PBEsol on r2SCAN geometries predicts that an excess Ir atom in non-crystalline Zr2Al2O7 (averaged over the lowest-energy site in each cell) (remark: not checked against measurements; a learned potential made the glass) has a (+3/+1) level relative to the valence band maximum of 1.24 eV and a (+1/-1) level relative to the valence band maximum of 2.66 eV.